Within transition-state theory on HSE06-D3(BJ)//r2SCAN+rVV10, the reaction O-[C3H9Si]* + InMe3 → O-InMe2* + [C3H9Si]Me (InMe3 = trimethylindium) at a full inhibitor layer of (dimethylamino)trimethylsilane (bound by SiMe3(NMe2) + H* → SiC3H9* + C2H7N; 2.5 per nm²), less one molecule per cell, on amorphous HfO2 with 6.7 OH/nm² (supercell area 1.19 nm², p_gas = 10 Pa) (remark: not checked against measurements; one patch of a glass that a learned potential made; with estimated vibrations) is found to have a log10 of net reaction events per site per second at 150 °C, disregarding competing reactions of -17.9, a log10 of net reaction events per site per second at 250 °C, disregarding competing reactions of -14.6 and a log10 of net reaction events per site per second at 350 °C, disregarding competing reactions of -12.7.
The reaction O-H* + GaCl3 → O-GaCl2* + HCl at a full inhibitor layer of aniline (bound by aniline + OH* → C6H6N* + H2O; 4.5 per nm²) on amorphous Al2O3 with 7.2 OH/nm² (supercell area 1.11 nm², p_gas = 10 Pa) was studied in transition-state theory on HSE06-D3(BJ)//r2SCAN+rVV10 (remark: not checked against measurements; from a constrained structure, not a true saddle; one patch of a glass that a learned potential made; the slab has a lower form; the top may be a constrained point on the way into the layer; with estimated vibrations), where its log10 of net reaction events per site per second at 150 °C, disregarding competing reactions equals -13.5, its log10 of net reaction events per site per second at 250 °C, disregarding competing reactions equals -11.4 and its log10 of net reaction events per site per second at 350 °C, disregarding competing reactions equals -9.9.
The reaction Ru(EtCp)2 → C14H17Ru* + H* (by C-H scission; Ru(EtCp)2 = bis(ethylcyclopentadienyl)ruthenium) at a full inhibitor layer of (dimethylamino)trimethylsilane (bound by SiMe3(NMe2) → SiC5H14N* + ½ H2; 1.9 per nm²) on clean (110) surface of copper (supercell area 1.08 nm², p_gas = 10 Pa) was studied in transition-state theory on optB88-vdW//r2SCAN+rVV10 (remark: not checked against measurements; assumes that the H is carried off; with estimated vibrations), where its log10 of net reaction events per site per second at 150 °C, disregarding competing reactions equals -12.7, its log10 of net reaction events per site per second at 250 °C, disregarding competing reactions equals -10.4 and its log10 of net reaction events per site per second at 350 °C, disregarding competing reactions equals -8.8.
Within transition-state theory on r2SCAN+rVV10, the reaction MoO2Cl2 → MoOCl2* + O* at a full inhibitor layer of hexanethiol (bound by HexSH → C6H13S* + ½ H2; 5.9 per nm²), less one molecule per cell, on bare Mo(110) (1.54 nm² cell, gas at 10 Pa) (remark: not checked against measurements; from a constrained structure, not a true saddle; the adsorbed precursor is ionized, so this holds only at about one per cell; the inhibitors move aside, over an unknown barrier; the reference layer relaxed to a lower form; the top may be a constrained point on the way into the layer; with estimated vibrations) is found to have a log10 of net reaction events per site per second at 250 °C, disregarding competing reactions of 1.9, a log10 of net reaction events per site per second at 400 °C, disregarding competing reactions of 1.4 and a log10 of net reaction events per site per second at 550 °C, disregarding competing reactions of 1.1.
Within transition-state theory on r2SCAN+rVV10, the reaction O-H* + Hf(NMe2)4 → O-Hf(NMe2)3* + HNMe2 (Hf(NMe2)4 = tetrakis(dimethylamido)hafnium) at a full inhibitor layer of (dimethylamino)trimethylsilane (bound by SiMe3(NMe2) + H* → SiC3H9* + C2H7N; 2.8 per nm²), less one molecule per cell, on (0001)-oriented wurtzite ZnO with a hydroxyl-terminated surface carrying 5.6 bridged OH groups/nm² (supercell area 1.44 nm², p_gas = 10 Pa) (remark: not checked against measurements; other bonds change too; the polar slab has an unscreened field; with estimated vibrations) is found to have a log10 of net reaction events per site per second at 150 °C, disregarding competing reactions of 4.1, a log10 of net reaction events per site per second at 250 °C, disregarding competing reactions of 4.0 and a log10 of net reaction events per site per second at 350 °C, disregarding competing reactions of 2.7.
Within transition-state theory on rev-vdW-DF2//r2SCAN+rVV10, the reaction [C4H10N]* + MoCl5 → Cl* + [C4H10N]MoCl4* at a full inhibitor layer of butylamine (bound by BuNH2 → C4H10N* + ½ H2; 5.6 per nm²), less one molecule per cell, on bare TiN(100) (1.78 nm² cell, gas at 10 Pa) (remark: not checked against measurements; from a constrained structure, not a true saddle; in the adsorbed product the ligand only bridges to the surface; no saddle was found; the product can fall back, so it assumes a further step that takes 1 s; the separated products may be too high; with estimated vibrations) is found to have a log10 of net reaction events per site per second at 250 °C, disregarding competing reactions of -1.9, a log10 of net reaction events per site per second at 400 °C, disregarding competing reactions of -1.5 and a log10 of net reaction events per site per second at 550 °C, disregarding competing reactions of -1.9.
The reaction O-H* + MoCl5 → O-MoCl4* + HCl at a full inhibitor layer of benzoic acid (bound by PhCOOH + OH* → C7H5O2* + H2O; 3.4 per nm²) on amorphous SiO2 with 4.1 OH/nm² (supercell area 1.45 nm², p_gas = 10 Pa) was studied in transition-state theory on HSE06-D3(BJ)//r2SCAN+rVV10 (remark: not checked against measurements; a higher saddle may lie on the way; one patch of a glass that a learned potential made; the slab has a lower form; with estimated vibrations), where its log10 of net reaction events per site per second at 250 °C, disregarding competing reactions equals -24.4, its log10 of net reaction events per site per second at 400 °C, disregarding competing reactions equals -19.1 and its log10 of net reaction events per site per second at 550 °C, disregarding competing reactions equals -15.7.
The reaction Si(OH)(OtBu)3 → C12H27O4Si* + H* (by O-H scission; Si(OH)(OtBu)3 = tris(tert-butoxy)(hydroxy)silane) at a full inhibitor layer of aniline (bound by aniline → C6H6N* + ½ H2; 1.9 per nm²), less one molecule per cell, on bare Ru(0001) (1.57 nm² cell, gas at 10 Pa) was studied in transition-state theory on optB88-vdW//r2SCAN+rVV10 (remark: not checked against measurements; an unconfirmed saddle; assumes that the H is carried off; other bonds change too; with estimated vibrations), where its log10 of net reaction events per site per second at 150 °C, disregarding competing reactions equals 4.2, its log10 of net reaction events per site per second at 250 °C, disregarding competing reactions equals 4.2 and its log10 of net reaction events per site per second at 350 °C, disregarding competing reactions equals 4.1.
The reaction C3H7O* + H2O → iPrOH + OH* at a full inhibitor layer of isopropanol (bound by iPrOH → C3H7O* + ½ H2; 4.0 per nm²) on clean (110) surface of tungsten (supercell area 1.48 nm², p_gas = 10 Pa) was studied in transition-state theory on optB88-vdW//r2SCAN+rVV10 (remark: r2SCAN+rVV10 missed its lab check on layers' densities and losses; includes a rearrangement of the surface; the loss may only thin the layer; the top comes before the co-reactant splits), where its log10 of net reaction events per site per second at 150 °C, disregarding competing reactions equals -1.8, its log10 of net reaction events per site per second at 250 °C, disregarding competing reactions equals -0.2, its log10 of net reaction events per site per second at 350 °C, disregarding competing reactions equals 0.8 and its log10 of net reaction events per site per second at 450 °C, disregarding competing reactions equals 1.3.
The reaction O-H* + Mo(cht)(CO)3 → O-Mo(CO)3(cht·H)* (Mo(cht)(CO)3 = tricarbonyl(cycloheptatriene)molybdenum) on wurtzite CoO(0001) with 5.7 bridging OH per nm² (a model of native cobalt oxide) (supercell area 1.40 nm², p_gas = 10 Pa) was studied in transition-state theory on r2SCAN+rVV10 (remark: this method missed its lab check on sticking probabilities; includes a rearrangement of the surface; the adsorbed molecule has a nearly broken bond; the product can fall back, so it assumes a further step that takes 1 s; with estimated vibrations), where its log10 of net reaction events per site per second at 150 °C, disregarding competing reactions equals -10.2, its log10 of net reaction events per site per second at 250 °C, disregarding competing reactions equals -9.9, its log10 of net reaction events per site per second at 350 °C, disregarding competing reactions equals -10.7 and its log10 of net reaction events per site per second at 450 °C, disregarding competing reactions equals -11.2.
The reaction aniline → NHPh* + H* (by N-H scission, with the H going to the surface's N) on bare cubic TaN(100), distorted (1.54 nm² cell, gas at 10 Pa) was studied in transition-state theory on optB88-vdW//r2SCAN+rVV10 (remark: r2SCAN+rVV10 missed its lab check on sticking probabilities; a structure isn't fully relaxed; its electronic state is in doubt; the ideal slab's distortion is peculiar to this cell; the product can fall back, so it assumes a further step that takes 1 s; with estimated vibrations), where its log10 of net reaction events per site per second at 150 °C, disregarding competing reactions equals -3.8, its log10 of net reaction events per site per second at 250 °C, disregarding competing reactions equals -3.0, its log10 of net reaction events per site per second at 350 °C, disregarding competing reactions equals -2.4 and its log10 of net reaction events per site per second at 450 °C, disregarding competing reactions equals -2.2.